Compound, Symmetry, Theory, VRH shear modulus G [GPa], Young's modulus (Voigt–Reuss–Hill average) [GPa], Frequency of the highest optical mode at Γ in the computed cell [cm^-1], Mixing enthalpy with respect to Pmc21 PdPtGe₂ and Pmc21 PdPtSi₂ [meV per atom]
Pd₂Pt₂SiGe₃, "Pm, #6", MACE-MPA-0 (machine-learned potential), 45.79, 123.6, 321.9, 10.86